TaVCr4Ga2 (I4/mmm, No. 139) by r2SCAN (remark: doubtful) → lowest Γ-point phonon frequency excluding acoustic modes (imaginary reported as negative) 110.0 cm^-1
Hf5Cd (P4/mmm, No. 123) by r2SCAN → lowest Γ-point phonon frequency excluding acoustic modes (imaginary reported as negative) 54.43 cm^-1
In5N3As2 (C2, No. 5) by PET-OMAD-S (machine-learned potential) → lowest Γ-point phonon frequency excluding acoustic modes (imaginary reported as negative) 69.76 cm^-1
Cu2ZnI4 (I-42m) by r2SCAN → lowest Γ-point phonon frequency excluding acoustic modes (imaginary reported as negative) 50.88 cm^-1, mean high-frequency relative permittivity 5.009, polarization-averaged long-wavelength refractive index 2.238, birefringence n_∥ − n_⊥ relative to the optic axis 0.016
Rh2CuV (Fm-3m, No. 225), keeping the Rh2CuPb lattice by PBEsol → lowest Γ-point phonon frequency excluding acoustic modes (imaginary reported as negative) 71.09 cm^-1
Ba2RhPd (R3m, No. 160) by PBEsol → lowest Γ-point phonon frequency excluding acoustic modes (imaginary reported as negative) 50.25 cm^-1
Si6GeC5 (P31m, No. 157) by r2SCAN → lowest Γ-point phonon frequency excluding acoustic modes (imaginary reported as negative) 192.3 cm^-1
HgSe (P3221), -2.25% uniaxial strain along [1-100] by SevenNet-l3i5 (machine-learned potential) → lowest Γ-point phonon frequency excluding acoustic modes (imaginary reported as negative) 19.49 cm^-1
Cd2HfO4 (C2/m, No. 12) by r2SCAN → lowest Γ-point phonon frequency excluding acoustic modes (imaginary reported as negative) 55.88 cm^-1, mean high-frequency relative permittivity 4.578, polarization-averaged long-wavelength refractive index 2.140
Ru2Si (P-62m, No. 189) by PBEsol → lowest Γ-point phonon frequency excluding acoustic modes (imaginary reported as negative) 88.65 cm^-1
SrZnInGe2 (Imm2, No. 44) by PBEsol → lowest Γ-point phonon frequency excluding acoustic modes (imaginary reported as negative) 60.79 cm^-1, λ_ep 0.439, conduction-electron mean free path at 300 K 8.775 nm
Al3B2As5 (R3m, No. 160), (10-10) in-plane biaxial strain of -2.4% by PET-OMat-S (machine-learned potential) → lowest Γ-point phonon frequency excluding acoustic modes (imaginary reported as negative) 46.34 cm^-1
Ga2B2AsSb3 (R3m) by PBEsol → lowest Γ-point phonon frequency excluding acoustic modes (imaginary reported as negative) 43.32 cm^-1
monoclinic HfMo2O8 (C2/c, No. 15), (001) in-plane biaxial strain of -2% by PBEsol → lowest Γ-point phonon frequency excluding acoustic modes (imaginary reported as negative) 59.18 cm^-1
AlB4N5 (R3m, No. 160), (0001) in-plane biaxial strain of -0.5% by PBEsol → lowest Γ-point phonon frequency excluding acoustic modes (imaginary reported as negative) 172.5 cm^-1, Tr(κ_L)/3 at 300 K 218.3 W/(m K), in-plane (⊥ c) lattice thermal conductivity at 300 K 287.5 W/(m K), κ_l,avg (300 K, no isotope scattering) 266.1 W/(m K)
In2GaAlSb4 (Pmm2, No. 25) by PET-MAD-S 1.6 (machine-learned potential) → lowest Γ-point phonon frequency excluding acoustic modes (imaginary reported as negative) 40.27 cm^-1, Tr(κ_L)/3 at 300 K 11.39 W/(m K), κ_l,avg (300 K, no isotope scattering) 11.48 W/(m K)
RbBiSTe (R3m, No. 160) by r2SCAN → lowest Γ-point phonon frequency excluding acoustic modes (imaginary reported as negative) 47.27 cm^-1, Tr(κ_L)/3 at 300 K 1.057 W/(m K), in-plane (⊥ c) lattice thermal conductivity at 300 K 1.180 W/(m K), lattice thermal conductivity parallel to c (300 K) 0.811 W/(m K), κ_l,avg (300 K, no isotope scattering) 1.059 W/(m K)
Ti2RhPdGa2 (P-6m2) by PBEsol → lowest Γ-point phonon frequency excluding acoustic modes (imaginary reported as negative) 51.15 cm^-1, phonon-limited in-plane resistivity ρ_ab at 300 K 32.29 μΩ-cm, phonon-limited resistivity along the c axis at 300 K 16.56 μΩ-cm, λ_ep 0.379, conduction-electron mean free path at 300 K 5.513 nm
HfGe2 (Fddd, No. 70), keeping the TiGe2 lattice by HSE06 → lowest Γ-point phonon frequency excluding acoustic modes (imaginary reported as negative) 116.6 cm^-1
Bi2Si2O7 (C2/m), at 12 GPa by r2SCAN+D3(BJ)-ATM → lowest Γ-point phonon frequency excluding acoustic modes (imaginary reported as negative) 71.52 cm^-1, mean high-frequency relative permittivity 4.232, polarization-averaged long-wavelength refractive index 2.057
F (C2/m, No. 12), at a pressure of 1.5 GPa by PBEsol+D3(BJ) → lowest Γ-point phonon frequency excluding acoustic modes (imaginary reported as negative) 124.4 cm^-1
HfIrCu (Cmcm, No. 63), (010) in-plane biaxial strain of -0.75% by PBEsol → lowest Γ-point phonon frequency excluding acoustic modes (imaginary reported as negative) 85.45 cm^-1
AgNCO (Cmcm), +1% biaxial strain in the (100) plane by r2SCAN+D3(BJ) → lowest Γ-point phonon frequency excluding acoustic modes (imaginary reported as negative) 24.96 cm^-1
SnPb2O4 (P1, No. 1), (001) in-plane biaxial strain of +4.5% by r2SCAN+rVV10 → lowest Γ-point phonon frequency excluding acoustic modes (imaginary reported as negative) 51.80 cm^-1
ordered Sn0.125Ge0.75Si0.125 (I-4, No. 82) by GFN1-xTB (tight binding) → lowest Γ-point phonon frequency excluding acoustic modes (imaginary reported as negative) 55.68 cm^-1
MgHg3S3Se (R3m, No. 160) by r2SCAN → lowest Γ-point phonon frequency excluding acoustic modes (imaginary reported as negative) 17.70 cm^-1
V3N (P6322) by r2SCAN → lowest Γ-point phonon frequency excluding acoustic modes (imaginary reported as negative) 69.75 cm^-1
ZrHfSe2Te2 (P2/m, No. 10) by r2SCAN+D3(BJ) → lowest Γ-point phonon frequency excluding acoustic modes (imaginary reported as negative) 57.94 cm^-1
La2SeO5 (Aem2, No. 39) by r2SCAN+D3(BJ) → lowest Γ-point phonon frequency excluding acoustic modes (imaginary reported as negative) -40.33 cm^-1
α-O (C2/m), at 4.5 GPa by sX-LDA → lowest Γ-point phonon frequency excluding acoustic modes (imaginary reported as negative) 210.1 cm^-1
TiRu2RhAl2 (Cmmm, No. 65) by HSE06 → lowest Γ-point phonon frequency excluding acoustic modes (imaginary reported as negative) 143.2 cm^-1
In5AlP6 (P-4m2, No. 115) by PBEsol → lowest Γ-point phonon frequency excluding acoustic modes (imaginary reported as negative) 48.25 cm^-1